1. monoclinic HfO2, Co replacing Hf, charge +1, spin 1, about C1 symmetry, nucleus: Co with 6 O at 1.83 to 2.06 Å, part of the defect and with the most spin: r²SCAN on HSE06 geometries (remark: transition-metal guests' couplings missed their lab check; a lower, rearranged state exists; the ground state is unsure; the orbital term is left out, and may be large; in a test radical the isotropic part was over 25% off the all-electron value) ⁵⁹Co isotropic hyperfine parameter a -67.9 MHz, axial hyperfine interaction constant b for Co-59 (A∥ = a + 2b) 41.0 MHz
2. isolated Ir atom on a single WSe2 layer, unreacted with the surface: PBEsol (remark: the same calculation in r2SCAN+rVV10 missed its lab check) adatom adsorption energy vs. free atom, sign chosen so that positive means bound 3.45 eV